crystal & symmetry & theory & remark & spin moment per Mo atom [μB] \\
\hline
Mo$_{5}$Ge$_{3}$ & P6$_{3}$/mcm, hexagonal & revPBE+D3 & - & 0.00 \\
delta-molybdenum mononitride & P6$_{3}$mc, hexagonal & AM05 & - & 0.00 \\
MoOCl$_{2}$ (molybdenum oxide dichloride) & C2/m, monoclinic & revPBE & it relaxed far from the starting structure & 0.00 \\
GaMo$_{4}$S$_{8}$ & F$\bar{4}$3m, cubic & revPBE & - & 0.16 \\
Ir3Ge7-type trimolybdenum heptaantimonide & - & B3LYP & - & 0.00 \\
MoBr3 & Pmmn & LAK & - & 2.13 \\
tetragonal dimolybdenum nitride & - & rVV10 & - & 0.00 \\
monoclinic molybdenum(IV) oxide & - & BEEF-vdW & - & 0.00 \\
Mo$_{2}$S$_{3}$ (molybdenum(III) sulfide) & P2$_{1}$/m, monoclinic & HSEsol & - & 0.15 \\
MoF$_{5}$ (molybdenum(V) fluoride) & C2/m, monoclinic & r2SCAN & - & 0.47 \\
potassium red bronze (KMo$_{3}$O$_{9}$) & - & LDA & - & 0.00 \\
MoI$_{2}$ (molybdenum(II) iodide) & Cmce, orthorhombic & B3LYP & it relaxed far from the starting structure & 0.00 \\